With DFT-PBEsol, we obtain for AlYMg (P63/mmc) a DOS within ~0.2 eV of EF of 0.332 states/eV per atom.
Calculations on the (0001) surface of Pt3Ag2 (R-3m) (11.7 Å film) with r2SCAN+SOC yield a DOS within ~0.2 eV of EF of 0.508 states/eV per atom.
With optB88-vdW, we obtain for the (100) surface of LaIrSn3 (I4mm) (7.1 Å film) a DOS within ~0.2 eV of EF of 0.507 states/eV per atom.
With MS1, we obtain for a thin film exposing the (111) face of Ti3Te (about 7 Å thick, with tin in place of the outermost titanium) a DOS within ~0.2 eV of EF of 0.775 states/eV per atom.
Calculations on Au4Si (C2221) with HSE12s yield a DOS within ~0.2 eV of EF of 0.086 states/eV per atom.
With hybrid DFT (HSE06), we obtain for a thin film exposing the (100) face of Nb8Ta (about 10 Å thick, with vanadium in place of the outermost niobium) a DOS within ~0.2 eV of EF of 0.681 states/eV per atom.
Calculations on ZnIr3Ru2 (P4/mmm) with DFT-PBEsol yield a DOS within ~0.2 eV of EF of 0.712 states/eV per atom.
With hybrid DFT (HSE06), we obtain for the (001) surface of Ag3Te2 (P-421m) (10.2 Å film) a DOS within ~0.2 eV of EF of 0.426 states/eV per atom.
With DFT-PBEsol, we obtain for a (10-10) slab of Mo3W2Ta4 (P-3m1) (film thickness 11.7 Å) a DOS within ~0.2 eV of EF of 0.799 states/eV per atom.
Calculations on a (010) slab of In2CuAg2Au3 (Cm) (film thickness 4.5 Å) with DFT-PBEsol yield a DOS within ~0.2 eV of EF of 0.464 states/eV per atom.
With DFT-PBEsol, we obtain for a (110) slab of InHf2B2 (Cmmm) (film thickness 9.1 Å) a DOS within ~0.2 eV of EF of 0.349 states/eV per atom.
With hybrid DFT (HSE06), we obtain for a (110) slab of Al3Ni2Ru3Ti2 (P4mm) (film thickness 8.5 Å) a DOS within ~0.2 eV of EF of 0.332 states/eV per atom.
Calculations on a (010) slab of BiAuPtBaSb (P21/m) (film thickness 9.6 Å) with HSE12s+SOC yield a DOS within ~0.2 eV of EF of 0.348 states/eV per atom.
With HSEsol, we obtain for a (10-10) slab of SnAuSc (P63mc) (film thickness 3.9 Å) a DOS within ~0.2 eV of EF of 0.549 states/eV per atom.
Calculations on NiIr4Ru4 (I4/mmm) with DFT-PBEsol yield a DOS within ~0.2 eV of EF of 0.866 states/eV per atom.
With hybrid DFT (HSE06), we obtain for a (11-20) slab of CrMo2VN4 (P-6m2) (film thickness 6.9 Å) a DOS within ~0.2 eV of EF of 0.352 states/eV per atom.
With PBEsol+SOC, we obtain for Al2Ni2PtCo (P4mm) a DOS within ~0.2 eV of EF of 0.837 states/eV per atom, a highest spin moment of any atom of 1.156 μ_B and a highest atom-resolved orbital moment mL in absolute value of 0.076 μ_B.
Calculations on VPt4Pd2 (C2/m) with rMS-RPBEl yield a DOS within ~0.2 eV of EF of 0.967 states/eV per atom.
Calculations on a thin film exposing the (101) face of Cu3AgPd2 (~8 Å slab cut parallel to {310} of the cubic parent structure, with Ni occupying the outermost Cu sites) with DFT (LDA) yield a DOS within ~0.2 eV of EF of 0.783 states/eV per atom, a degree of spin polarisation around EF of -51.77 % and a highest spin moment of any atom of 0.729 μ_B.
Calculations on W3GaAl3Ge2 (C2) with r2SCAN+SOC yield a DOS within ~0.2 eV of EF of 0.296 states/eV per atom.
With DFT-PBEsol, we obtain for a (110) slab of Al2NiTa (P4/mmm) (film thickness 6.0 Å) a DOS within ~0.2 eV of EF of 0.653 states/eV per atom.
With mBEEF, we obtain for a (110) slab of SnNiNb (F-43m) (film thickness 8.4 Å) (remark: doubtful) a DOS within ~0.2 eV of EF of 0.486 states/eV per atom.
Calculations on the (110) surface of CrMn2Ni (P4/mmm) (4.1 Å film) with DFT-PBEsol (remark: doubtful) yield a DOS within ~0.2 eV of EF of 0.810 states/eV per atom, a degree of spin polarisation around EF of -29.30 % and a highest spin moment of any atom of 2.996 μ_B.
With hybrid DFT (HSE06), we obtain for a (100) slab of ZnAuMg6 (I4/mmm) (film thickness 9.1 Å) a DOS within ~0.2 eV of EF of 0.260 states/eV per atom.
Calculations on Ga2NiRuLa (P4/nmm) with hybrid DFT (HSE06) yield a DOS within ~0.2 eV of EF of 0.487 states/eV per atom.
Calculations on CoNiCu2 (R-3m) with optB88-vdW yield a DOS within ~0.2 eV of EF of 0.942 states/eV per atom, an average Fermi velocity of 3.122 10⁵ m/s, a degree of spin polarisation around EF of -54.00 % and a highest spin moment of any atom of 1.476 μ_B.
Calculations on a (101) slab of Al5PdCo4 (P4/mmm) (film thickness 8.3 Å) with DFT-PBEsol yield a DOS within ~0.2 eV of EF of 0.656 states/eV per atom, a degree of spin polarisation around EF of -24.72 % and a highest spin moment of any atom of 1.316 μ_B.
Calculations on a 2D slab of WTaO4 (Cm) (2-layer slab) with DFT (r2SCAN) yield a DOS within ~0.2 eV of EF of 0.325 states/eV per atom.
With DFT (r2SCAN), we obtain for CoRu3WSi5 (P4mm) a DOS within ~0.2 eV of EF of 0.455 states/eV per atom.
Calculations on a (001) slab of Ga12Mn (Im-3) (film thickness 11.2 Å) with DFT (r2SCAN) yield a DOS within ~0.2 eV of EF of 0.373 states/eV per atom, a degree of spin polarisation around EF of -6.00 % and a highest spin moment of any atom of 3.766 μ_B.
With DFT (r2SCAN), we obtain for Ni3Ga2Al (P4/mmm) a DOS within ~0.2 eV of EF of 0.416 states/eV per atom.
With optB88-vdW, we obtain for a (10-10) slab of Ga2VZr6 (P-62m) (film thickness 13.0 Å) a DOS within ~0.2 eV of EF of 1.094 states/eV per atom.